## bare TiN(100), reaction Mo(CO)6 → Mo(CO)5* + CO* at a full inhibitor layer of benzotriazole (bound by benzotriazole → C6H4N3* + ½ H2; 5.0 per nm²), less one molecule per cell,, 1.78 nm² cell
rev-vdW-DF2//r2SCAN+rVV10 results
remark: not checked against measurements; a higher saddle may lie on the way
transition-state energy (relative to the separated reactants): 3.52 eV
activation barrier (from the adsorbed state): 3.84 eV
shift of the transition-state energy by the inhibitor (inhibited less uninhibited surface, each at its best site): 4.10 eV

## (0001)-oriented hexagonal La2O3 with a hydroxyl-terminated surface carrying 10.0 OH sites per nm², reaction MoCl5 → MoCl4* + Cl* at a full inhibitor layer of butanethiol (bound by BuSH + OH* → C4H9S* + H2O; 5.8 per nm²), supercell area of 1.20 nm²
r2SCAN+rVV10 results
remark: not checked against measurements; a structure isn't fully relaxed; a surface atom is drawn up, over an unknown barrier; from a constrained structure, not a true saddle; the slab has a lower form; the surface has many forms, and lower ones may exist
transition-state energy (relative to the separated reactants): 3.12 eV
activation barrier (from the adsorbed state): 3.66 eV
shift of the transition-state energy by the inhibitor (inhibited less uninhibited surface, each at its best site): 7.32 eV

## clean Ru(10-10), reaction MoOCl4 → MoOCl3* + Cl*, supercell area of 0.92 nm²
rev-vdW-DF2//r2SCAN+rVV10 results
remark: r2SCAN+rVV10 missed its lab check on barriers; its electronic state is in doubt; other bonds change too; r2SCAN+rVV10's magnetism here may be an artefact
transition-state energy (relative to the separated reactants): -5.68 eV

## clean W(110), reaction Si(OH)(OtBu)3 → Si(OtBu)3* + OH* (Si(OH)(OtBu)3 = tris(tert-butoxy)(hydroxy)silane) at a full inhibitor layer of aniline (bound by aniline → C6H6N* + ½ H2; 2.7 per nm²), supercell area of 1.48 nm²
optB88-vdW//r2SCAN+rVV10 results
remark: not checked against measurements; from a constrained structure, not a true saddle
transition-state energy (relative to the separated reactants): 0.41 eV
activation barrier (from the adsorbed state): 1.72 eV
shift of the transition-state energy by the inhibitor (inhibited less uninhibited surface, each at its best site): 1.99 eV

## clean Cu(111), reaction [C4H9S]* + Ru(chd)(CO)3 → [C4H9S]Ru(chd)(CO)2* + CO (Ru(chd)(CO)3 = tricarbonyl(1,3-cyclohexadiene)ruthenium) at a full inhibitor layer of butanethiol (bound by BuSH → C4H9S* + ½ H2; 6.1 per nm²), less one molecule per cell,, supercell area of 1.48 nm²
optB88-vdW//r2SCAN+rVV10 results
remark: not checked against measurements; from a constrained structure, not a true saddle
transition-state energy (relative to the separated reactants): 2.42 eV
activation barrier (from the adsorbed state): 3.22 eV

## methylated amorphous SiO2 with 2.8 Si-CH3/nm² and 1.4 OH/nm² (model of SiOCH), reaction O-[C3H9Si]* + Al(iBu)3 → O-Al(iBu)2* + [C3H9Si]iBu (Al(iBu)3 = triisobutylaluminium) at a full inhibitor layer of (dimethylamino)trimethylsilane (bound by SiMe3(NMe2) + H* → SiC3H9* + C2H7N; 0.7 per nm²), supercell area of 1.45 nm²
optB88-vdW//r2SCAN+rVV10 results
remark: not checked against measurements; one patch of a glass that a learned potential made; the slab may have a lower form
transition-state energy (relative to the separated reactants): 0.78 eV
activation barrier (from the adsorbed state): 1.99 eV
reaction energy (from the separated reactants to the adsorbed products): -1.56 eV
reaction energy (from the separated reactants to the separated products): -0.80 eV

## clean Mo(110), reaction MoF6 → MoF4* + F* + F* at a full inhibitor layer of butanal (bound by butanal → C4H7O* + ½ H2; 5.9 per nm²), less one molecule per cell,, supercell area of 1.54 nm²
rev-vdW-DF2//r2SCAN+rVV10 results
remark: not checked against measurements; from a constrained structure, not a true saddle; the inhibitors move aside, over an unknown barrier; the top may be a constrained point on the way into the layer
transition-state energy (relative to the separated reactants): -0.77 eV

## amorphous Al2O3 with 7.2 OH/nm², reaction O-H* + MoO2Cl2 → O-MoO2Cl* + HCl at a full inhibitor layer of (dimethylamino)dimethyl(3,3,3-trifluoropropyl)silane (bound by SiMe2(C2H4CF3)(NMe2) + H* → SiC5H10F3* + C2H7N; 1.8 per nm²), supercell area of 1.11 nm²
r2SCAN+rVV10 results
remark: not checked against measurements; from a constrained structure, not a true saddle; one patch of a glass that a learned potential made; the slab has a lower form
transition-state energy (relative to the separated reactants): 0.36 eV
activation barrier (from the adsorbed state): 0.81 eV

## NiSi(010) (bare, space group Pnma, shortest axis b), reaction RuCp2 → C10H9Ru* + H* (by C-H scission; RuCp2 = bis(cyclopentadienyl)ruthenium), supercell area of 1.13 nm²
rev-vdW-DF2//r2SCAN+rVV10 results
remark: r2SCAN+rVV10 missed its lab check on barriers; a higher saddle may lie on the way; crowded by its periodic images; the slab has a lower form
transition-state energy (relative to the separated reactants): -0.51 eV

## amorphous HfO2 with 6.7 OH/nm², reaction [C6H5N]H* + ZnEt2 → [C6H5N]ZnEt* + C2H6 (ZnEt2 = diethylzinc) at a full inhibitor layer of aniline (bound by aniline + OH* → C6H6N* + H2O; 4.2 per nm²), supercell area of 1.19 nm²
HSE06-D3(BJ)//r2SCAN+rVV10 results
remark: not checked against measurements; one patch of a glass that a learned potential made
transition-state energy (relative to the separated reactants): 1.23 eV
activation barrier (from the adsorbed state): 1.85 eV
reaction energy (from the separated reactants to the adsorbed products): -0.30 eV
reaction energy (from the separated reactants to the separated products): -0.35 eV

## a-Si3N4 with 4.3 NH2/nm² and 4.3 NH/nm², reaction [C7H5O2]* + Hf(NMe2)4 → NMe2* + [C7H5O2]Hf(NMe2)3 (Hf(NMe2)4 = tetrakis(dimethylamido)hafnium) at a full inhibitor layer of benzoic acid (bound by PhCOOH + NH2* → C7H5O2* + NH3; 4.3 per nm²), less one molecule per cell,, supercell area of 1.16 nm²
optB88-vdW//r2SCAN+rVV10 results
remark: not checked against measurements; from a constrained structure, not a true saddle; its edge-sharing tetrahedra may be unusually reactive; one patch of a glass that a learned potential made; the slab has a lower form
transition-state energy (relative to the separated reactants): 3.49 eV
activation barrier (from the adsorbed state): 4.49 eV

## clean Pt(111), reaction [C4H10O3P]* + Ru(tmm)(CO)3 → [C4H10O3P]Ru(tmm)(CO)2* + CO (Ru(tmm)(CO)3 = tricarbonyl(trimethylenemethane)ruthenium) at a full inhibitor layer of butylphosphonic acid (bound by BuPO3H2 → PC4H10O3* + ½ H2; 4.8 per nm²), less one molecule per cell,, supercell area of 1.67 nm²
r2SCAN+rVV10 results
remark: not checked against measurements; from a constrained structure, not a true saddle; the reference layer relaxed to a lower form
transition-state energy (relative to the separated reactants): 1.21 eV
activation barrier (from the adsorbed state): 1.98 eV

## (0001) face of 4H-SiC with a single hydrogen atom on every outermost silicon, reaction Si-H* + Ru(PhEt)(Et-chd) → Si-Ru(PhEt)(Et-chd·H)* (Ru(PhEt)(Et-chd) = (1-ethyl-1,4-cyclohexadiene)(ethylbenzene)ruthenium), supercell area of 0.98 nm²
optB88-vdW//r2SCAN+rVV10 results
remark: r2SCAN+rVV10 missed its lab check on barriers; a lower path may exist; its electronic state is in doubt; on the hexagonally stacked one of this polytype's two terraces; the path was followed in a higher electronic state; the saddle may be that of another motion
transition-state energy (relative to the separated reactants): 2.06 eV

## (0001) facet of wurtzite-type ZnO bearing 5.6 bridging hydroxyl (OH) groups per square nanometer, reaction O-H* + Ru(EtCp)2 → O-Ru(EtCp)* + EtCpH (Ru(EtCp)2 = bis(ethylcyclopentadienyl)ruthenium) at a full inhibitor layer of aniline (bound by aniline + OH* → C6H6N* + H2O; 4.9 per nm²), less one molecule per cell,, supercell area of 1.44 nm²
rev-vdW-DF2//r2SCAN+rVV10 results
remark: not checked against measurements; from a constrained structure, not a true saddle; the polar slab has an unscreened field
transition-state energy (relative to the separated reactants): 5.15 eV
activation barrier (from the adsorbed state): 5.74 eV
shift of the transition-state energy by the inhibitor (inhibited less uninhibited surface, each at its best site): 4.14 eV

## (2×1)-reconstructed Si0.5Ge0.5(100) with each dimer atom capped by one Cl, reaction Cl* + PH2(tBu) → PH(tBu)* + HCl (PH2(tBu) = (tert-butyl)phosphine), supercell area of 1.22 nm²
HSE06-D3(BJ)//r2SCAN+rVV10 results
remark: r2SCAN+rVV10 missed its lab check on barriers; one random arrangement of the alloy
transition-state energy (relative to the separated reactants): 0.28 eV
largest barrier from a minimum on the path itself: 0.82 eV

## wurtzite CoO(0001) with 5.7 bridging OH per nm² (a model of cobalt's native oxide), reaction O-[C6H11]* + Hf(NMe2)4 → O-Hf(NMe2)3* + [C6H11]NMe2* (Hf(NMe2)4 = tetrakis(dimethylamido)hafnium) at a full inhibitor layer of 3-hexyne (bound by hexyne + H* → C6H11*; 2.8 per nm²), less one molecule per cell,, 1.40 nm² cell
optB88-vdW//r2SCAN+rVV10 results
remark: not checked against measurements; an unconfirmed saddle; this method nearly closes the oxide's gap
transition-state energy (relative to the separated reactants): 0.28 eV
activation barrier (from the adsorbed state): 1.47 eV

## disordered RuO2 layer on Ru(0001), with 3.8 OH per nm² (a model of ruthenium's native oxide), reaction O-H* + Ru(EtCp)2 → O-Ru(EtCp)* + EtCpH (Ru(EtCp)2 = bis(ethylcyclopentadienyl)ruthenium) at a full inhibitor layer of butylphosphonic acid (bound by BuPO3H2 + OH* → PC4H10O3* + H2O; 3.8 per nm²), less one molecule per cell,, supercell area of 1.57 nm²
optB88-vdW//r2SCAN+rVV10 results
remark: not checked against measurements; from a constrained structure, not a true saddle; its electronic state is in doubt; one patch of a glass that a learned potential made; the reference layer relaxed to a lower form
transition-state energy (relative to the separated reactants): 4.12 eV
activation barrier (from the adsorbed state): 5.37 eV
shift of the transition-state energy by the inhibitor (inhibited less uninhibited surface, each at its best site): 4.03 eV

## rutile SnO2(110) with 4.7 nm⁻² terminal OH and 4.7 nm⁻² bridging OH, reaction O-[C3H9Si]* + Ru(EtCp)2 → O-Ru(EtCp)* + [C3H9Si]EtCp (Ru(EtCp)2 = bis(ethylcyclopentadienyl)ruthenium) at a full inhibitor layer of (dimethylamino)trimethylsilane (bound by SiMe3(NMe2) + H* → SiC3H9* + C2H7N; 2.3 per nm²), less one molecule per cell,, supercell area of 1.29 nm²
rev-vdW-DF2//r2SCAN+rVV10 results
remark: not checked against measurements; a higher saddle may lie on the way; from a constrained structure, not a true saddle; may be too low, as electrons probably enter the slab's coarsely sampled conduction band; sensitive to the slab's thickness; the true top may be higher
transition-state energy (relative to the separated reactants): 2.74 eV